First-principles data

compound & symmetry & theory & CIELAB lightness & CIELAB a* (+ red, − green) & CIELAB b* (+ yellow, − blue) & C* (CIELAB color) \\
\hline
Br1 Re1 Th1 & P$\bar{3}$m1, no. 164 & r2SCAN+rVV10 & 68 & -3 & 7 & 7 \\